Computed values

## clean TiN(100) with adsorbed Cl₂, coverage 0.86 per nm², reacted: split into 2 × Cl (on Ti), 1 Cl-Cl bond opened
RPBE results
shortest interfacial Cl-Ti bond, adsorbate Cl to substrate Ti: 2.35 Å